Task: estimate the DD-PBE0 on HSE06 geometries result for a complex of a hydrogen interstitial defect and a chlorine atom occupying a carbon lattice site (H$_{i}$–Cl$_{C}$) in 4H-carborundum (4H polytype, charge -1, spin 1/2, on the hexagonal site of C, about C1 symmetry, nucleus: C with 4 Si at 1.87 to 1.89 Å, 4.39 Å from the atom with the most spin).
Answer: isotropic ¹³C hyperfine coupling a 23.9 MHz, axial ¹³C hyperfine coupling b (A∥ = a + 2b) 1.35 MHz and net spin on the atom (in its Voronoi cell) 0.015 electrons